Calculated properties

Sc4AlN5 (scandium aluminum nitride) (space group R-3m) by MACE-MPA-0 (machine-learned potential) -> average volume per atom 10.9 A^3/atom
CuIn (space group R-3m) by r2SCAN -> average volume per atom 17.8 A^3/atom